Calculated properties

compound  space group  case  method  remark  result
iron silicide FeSi₂  P4/mmm  [100] axis strained uniaxially by -1.5%  DFT-PBE  -  density of states within about 0.2 eV of the Fermi level 0.368 states/eV per atom; mean Fermi velocity 2.377 10⁵ m/s; energy relative to the unstrained cell 2.798 meV/atom; uniaxial stress, positive in tension -4.703 GPa
Ni4Bi3Sb  P-6m2  -  MACE-MPA-0 (machine-learned potential)  -  formation energy -0.09 eV/atom
ScGa2AlO6  R3  -  SevenNet-l3i5+D3(BJ) (machine-learned potential)  -  lowest optical phonon at the zone centre (negative if imaginary) 166.8 cm⁻¹
SrIn₂Al₂ intermetallic  Imm2  -  PBE+SOC  doubtful: it includes the strain energy of another functional's geometry  formation energy -0.24 eV/atom
LaScO3  P3m1  at 8 GPa  AM05  doubtful  hole mass (harmonic mean over directions) 2.157 m_e
HfZrGe2O8  Cm  on the lattice of HfZrTi2O8  DFT (r2SCAN)  -  static dielectric constant 14.3
scandium indium gallium nitride ScIn₃Ga₂N₆  Cm  using the ScIn₃Al₂N₆ cell parameters  BLYP  -  mean electron effective mass 0.15 m_e
brownmillerite Sr2In2O5  Ima2  -  DFT (LDA)  -  computed smallest direct gap 0.953 eV
Ni8GeSi3  Imm2  at 2 GPa  DFT-PBEsol  -  longest distance from Ni to its first shell of neighbours 2.613 Å; change in volume -0.895 %
BaHfO2  R3m  -  DFT-PBEsol  -  formation energy -2.36 eV/atom
CdMgSSe  Pmm2  -  DFT (r2SCAN)  -  mean electron effective mass 0.20 m_e
Ti3SiO8  C2/m  on the lattice of Ge3SiO8  DFT (r2SCAN)  -  hole mass (harmonic mean over directions) 1.984 m_e
SiC  P63/mmc  -  DFT-PBEsol  -  density of states within about 0.2 eV of the Fermi level 0.118 states/eV per atom; energy relative to the P3m1 structure 707.7 meV/atom
GeO₈Si₃  P312  -  DFT-PBE  -  computed band gap 4.24 eV
PtCo11  Pmm2  at 10 GPa  DFT-PBEsol  -  lattice constant a 2.484 Å; lattice constant b 11.86 Å; lattice constant c 4.249 Å; density 11.19 g/cm³; mean distance to the nearest neighbour 2.396 Å; mean distance from the Pt site to its 12 nearest neighbours 2.498 Å
NiPtAu₂ intermetallic  P6̄m2  -  DFT (LDA)  -  density of states within about 0.2 eV of the Fermi level 0.991 states/eV per atom; mean Fermi velocity 3.388 10⁵ m/s; spin polarisation near the Fermi level -41.57 %; largest spin moment on one atom 0.289 μB